Simulation summary

| Compound | Theory | Remark | Energy of the broken-symmetry singlet relative to the quintet [kJ/mol] |
|---|---|---|---|
| gaseous [Mo(OiPr)4]2 | r2SCAN-D4//PBE0-D3(BJ) | a ground state's spin is unsure | -45.7 |